Computed values

PBEsol ΔSCF on r2SCAN geometries gives the Si_C–S_C center in 4H-silicon carbide (4H polytype, charge +2, on the C site with 4 Si at 1.89 Å, atom: Si with 4 Si at 2.13 to 2.16 Å, part of the defect) (remark: such values missed their lab check; the frozen core may make Si's shifts 10 to 20% too large) a Si 2p core-level binding energy shift relative to the average over Si sites in the perfect crystal of -1.96 eV.
PBEsol ΔSCF on HSE06 geometries gives a Si atom (bonded to 3 C at 1.94 to 1.96 Å and 1 Si at 2.59 Å; 1.6 Å from the defect's centre; 0.5 Å into the 4H-SiC from the interface at the Si face (0001) of 4H-SiC) at an O vacancy with added F (charge -1; 0.8 Å into the amorphous SiO2 from the interface at the Si face (0001) of 4H-SiC) in a stack of 4H-SiC/SiO2 heterostructure formed on the polar faces (remark: atoms' shifts narrowly missed their lab check; one small model of the interface; the passivant doesn't stay bonded at the defect; the frozen core made Si's shifts 12% too large in test molecules) a defect-induced shift in the Si 2p binding energy of the same atom of -0.88 eV, an initial-state contribution to the Si 2p core-level shift relative to the same atom without the defect of -0.49 eV and a final-state contribution to the Si 2p core-level shift relative to the same atom without the defect of -0.39 eV.
PBEsol ΔSCF on HSE06 geometries predicts that a Si atom (bonded to 3 O at 1.65 to 1.67 Å and 1 Si at 2.38 Å; 1.4 Å from the defect's centre; 1.6 Å into the amorphous SiO2 from the interface) at an O vacancy (charge 0; 0.4 Å into the amorphous SiO2 from the interface) in a stack of SiO2 on Si3N4 (remark: atoms' shifts narrowly missed their lab check; one small model of the interface; the frozen core made Si's shifts 12% too large in test molecules) has a defect-induced shift in the Si 2p binding energy of the same atom of -0.74 eV, an initial-state contribution to the Si 2p core-level shift relative to the same atom without the defect of -0.27 eV and a final-state contribution to the Si 2p core-level shift relative to the same atom without the defect of -0.47 eV.
r2SCAN ΔSCF on HSE06 geometries predicts that a Si atom (bonded to 4 O at 1.59 to 1.72 Å; 3.8 Å from the defect's centre; 1.7 Å into the amorphous SiO2 from the interface) at an O vacancy with added H (charge +3; 0.9 Å into the amorphous HfO2 from the interface) in a stack of amorphous HfO2 on amorphous SiO2 (remark: atoms' shifts narrowly missed their lab check; one small model of the interface; includes a wider rearrangement of the stack; atoms move off their sites; the passivant doesn't stay bonded at the defect; the frozen core made Si's shifts 12% too large in test molecules) has a silicon 2p binding energy minus its average over the interior of the amorphous SiO2 lacking the defect of 1.39 eV.
r2SCAN ΔSCF on HSE06 geometries gives a Si atom (bonded to 1 S at 2.11 Å, 2 Ge at 2.34 Å and 1 Si at 2.42 Å; bonded to the added S; 0.9 Å into the Si0.75Ge0.25 from the Si0.75Ge0.25/SiO2 interface at the channel's lower face) at a Si dangling bond (backed by two Ge and one Si) with added S (charge -1; 0.2 Å into the Si0.75Ge0.25 from the Si0.75Ge0.25/SiO2 interface at the channel's lower face) in a stack of HfO2/SiO2/strained-Si0.75Ge0.25(001) stack (Si in-plane lattice parameter) (remark: atoms' shifts narrowly missed their lab check; one small model of the interface; the alloy is an ordered stand-in; the frozen core made Si's shifts 12% too large in test molecules) a ΔEB(Si 2p) with respect to the mean EB inside the Si0.75Ge0.25 without the defect of 0.33 eV.
r2SCAN ΔSCF on HSE06 geometries gives a Si atom (bonded to 3 Si at 2.37 Å; 2.2 Å from the defect's centre; 3.3 Å into the Si from the interface) at a Si vacancy (charge -2; 2.1 Å into the Si from the interface) in a stack of SiO2 on Si(001) under 1.5% biaxial compression (remark: atoms' shifts narrowly missed their lab check; one small model of the interface; the frozen core made Si's shifts 12% too large in test molecules) a Si 2p core-level shift relative to the mean binding energy inside defect-free Si of -1.31 eV.